{"formula": "Y₄In₅Ga₂", "sg": "P2/m, monoclinic", "xc": "r2SCAN", "permittivity at 633 nm (ε1)": -0.02, "permittivity at 633 nm (ε2)": 20}
{"formula": "Sr₂PtCu₃", "sg": "Pmm2, orthorhombic", "xc": "r2SCAN", "permittivity at 633 nm (ε1)": 0.10, "permittivity at 633 nm (ε2)": 12}